DFT results

K3InBr4 (space group I4/mmm) was studied in PBEsol, where its mh* (harmonic average over directions) equals 0.378 m_0, its Hill-averaged shear modulus GH equals 7.64 GPa, its Young's modulus (Voigt–Reuss–Hill average) equals 19.92 GPa, its elastic constant C11 equals 39.61 GPa and its elastic constant C12 equals 5.58 GPa.
Within HSE12s, LaScP2 (space group P4/mmm) is found to have an average DOS within approximately ±0.2 eV of the Fermi level of 0.054 states/eV per atom, a Hill-averaged shear modulus GH of 56.70 GPa, a Young's modulus (Voigt–Reuss–Hill average) of 139.1 GPa, an elastic constant C11 of 156.5 GPa, an elastic constant C12 of 67.37 GPa and an elastic constant C13 of 30.20 GPa.
HfSc3Ta4Ga4 (space group I4mm) (-4.5% [100] uniaxial strain, lateral dimensions fixed) was studied in r2SCAN (remark: without LO-TO splitting), where its ω_max(Γ) equals 283 cm-1.
Within LDA, VTi3Si2Ge2 (space group Pm) (remark: doubtful: it includes the strain energy of another functional's geometry) is found to have a heat of formation of -0.63 eV atom⁻¹.
Y2CuAgSn (space group Amm2) (P = 4 GPa) was studied in r2SCAN, where its average DOS within approximately ±0.2 eV of the Fermi level equals 0.663 states/eV per atom.
Within AM05, Mg2SiTe2Se2 (space group Fmm2) (remark: doubtful: it includes the strain energy of another functional's geometry) is found to have an enthalpy of mixing ΔH_mix from the I-42m end members Mg2SiSe4 and Mg2SiTe4 of 7.581 meV atom⁻¹.
Within HSE06, La3AuGa2 (space group P4/mmm) (biaxially strained by -0.75% in the (001) plane) is found to have a lowest optical-branch frequency at the BZ center (negative for an imaginary mode) of 42.97 cm-1.
SnSi5 (space group Imm2) (-3% [001] uniaxial strain) was studied in PET-OMAD-S (machine-learned potential), where its energy relative to the unstrained structure equals 4.597 meV atom⁻¹ and its uniaxial stress (tension positive) equals -2.109 GPa.